First-principles data

reaction Ru(tmm)(CO)3* → Ru(tmm)(CO)2* + CO* on Ru(0001) precovered with 10.1 O per nm², 1.59 nm² cell, tmm: trimethylenemethane / rev-vdW-DF2 (remark: this method missed its lab check on clean surfaces' barriers) / activation barrier relative to the adsorbed reactant 0.25 eV / ETS relative to the gas-phase reactant -1.20 eV
O loss from MoO(acac)* to give Mo(acac)* and O* on Mo(321), acac: acetylacetonate / rev-vdW-DF2 (remark: this method missed its lab check; the barrier may be far too high, as the path may not begin at the reactant's lowest pose) / activation barrier relative to the adsorbed reactant 1.22 eV
Ir(CH2CHCH2)2(CH2CCH2)(a) → Ir(CH2CHCH2)2(a) + CH2CCH2(a) on the iridium (111) surface / r2SCAN+rVV10//rev-vdW-DF2 (remark: the same calculation in rev-vdW-DF2 missed its lab check; only an estimate, as no saddle converged; further bonds break past the saddle; the top lies below the separated reactants or products) / activation barrier relative to the adsorbed reactant -0.01 eV
loss of one H atom from adsorbed CH3CHCH to the Al/Co-terminated CoAl(110) surface, leaving CH2CHCH* and H* / rev-vdW-DF2 (remark: this method missed its lab check) / activation barrier relative to the adsorbed reactant 0.91 eV
elementary step CH* -> C* + H* on the Rh(111) surface / rev-vdW-DF2 (remark: this method missed its lab check) / activation barrier relative to the adsorbed reactant 1.03 eV
reaction cyclo[CCCHCHCH]* → CHCHCHCC* on Mo/N-terminated β-Mo2N(001) / r2SCAN+rVV10//rev-vdW-DF2 (remark: the same calculation in rev-vdW-DF2 missed its lab check) / activation barrier relative to the adsorbed reactant 1.32 eV
reaction CHNH2* → NH2* + CH* on Mo/Si-terminated tetragonal MoSi2(110) / RPBE//rev-vdW-DF2 / activation barrier relative to the adsorbed reactant 0.50 eV
surface reaction NH2* → NH* + H* on the Si-terminated MnP-type RhSi(011) surface (axes b < a < c) / optB88-vdW//rev-vdW-DF2 (remark: the same calculation in rev-vdW-DF2 missed its lab check) / activation barrier relative to the adsorbed reactant 1.88 eV
reaction Ti(C6H6)2* → Ti(cyclo[CCHCHCHCHCH])(C6H6)* + H* on Si-terminated C54-TiSi2(111) precovered with 15.4 Si per nm², 1.82 nm² cell / rev-vdW-DF2 (remark: this method missed its lab check on clean surfaces' barriers; the surface itself rearranges; the barrier may be too high, as the path starts above the reactants' lowest state; the layer is metastable; the barrier may be too low, as DFT didn't follow the whole path) / activation barrier relative to the adsorbed reactant 0.86 eV